rVV10 gives monoclinic I3MgTl in P2_1/m, no. 11 a transverse acoustic velocity v_T in polycrystalline form of 1.128 km/s and a Debye temperature from elastic constants of 112.7 K. PBEsol predicts that tetragonal Cl2MnO2Sr2 in I4/mmm, no. 139 has a transverse acoustic velocity v_T in polycrystalline form of 2.724 km/s and a Debye temperature from elastic constants of 346.3 K. PBEsol predicts that RhScAl2S6 in R-3 has a transverse acoustic velocity v_T in polycrystalline form of 3.631 km/s and a Debye temperature from elastic constants of 457.0 K. SevenNet-l3i5 (machine-learned potential) gives Bi4As2SeS3 in Cm a transverse acoustic velocity v_T in polycrystalline form of 1.182 km/s and a Debye temperature from elastic constants of 129.3 K. MACE-MPA-0 (machine-learned potential) gives orthorhombic Ga2InNi3Ti3 in Amm2, no. 38 a transverse acoustic velocity v_T in polycrystalline form of 2.523 km/s and a Debye temperature from elastic constants of 344.4 K. PET-OMat-S (machine-learned potential) predicts that W2CoIrNi2Si6 in Fmm2 has a transverse acoustic velocity v_T in polycrystalline form of 2.692 km/s and a Debye temperature from elastic constants of 368.1 K. HSE06 predicts that orthorhombic Al9MoNb2 in Fmmm, no. 69 has a transverse acoustic velocity v_T in polycrystalline form of 4.804 km/s and a Debye temperature from elastic constants of 634.2 K. PBEsol gives orthorhombic I4Li2Mg in Cmmm, no. 65 a transverse acoustic velocity v_T in polycrystalline form of 1.651 km/s and a Debye temperature from elastic constants of 176.3 K.